crystal  symmetry  system  method  remark  result
Rb2LiInCl6  R-3m  -  r2SCAN  -  average volume per atom 26.6 Å^3/atom
Ga2Al2AsP3  Pm  -  PBEsol  -  calculated density 3.589 g/cm3; ⟨dNN⟩ 2.371 Å; length of lattice vector a 5.502 Å; lattice parameter b 3.897 Å; cell parameter along the c axis 7.795 Å; interaxial angle β in the conventional cell 90.03 deg
Ga5PAs2Sb2  R3m  -  PBEsol  -  lowest zone-center optical phonon frequency (negative if imaginary) 35.72 cm^-1
Ge5SiN8  F-43m  neutral missing N atom (next to 4 Ge), relative to the pure elements, supercell of 28 atoms  MACE-MPA-0 (machine-learned potential)  -  energy of formation 2.06 eV
TiVO4  Cm  -  PW91  doubtful: it includes the strain energy of another functional's geometry  ΔE_mix vs. C2/m VO2 and C2/m TiO2 20.38 meV atom⁻¹
PtNiSi2  P4mm  -  MACE-MPA-0 (machine-learned potential)  -  formation energy per atom -0.49 eV atom⁻¹
Ba2HF3  R3m  F-site O (site 3 of 3), 1 in every 12 substituted  vdW-DF2  -  calculated max. energy gap near EF 4.219 eV; calculated highest occupied to lowest unoccupied eigenvalue gap 0.000 eV
Bi2O2Te (bismuth oxytelluride)  I4/mmm  -  PBEsol  -  formation energy per atom -0.94 eV atom⁻¹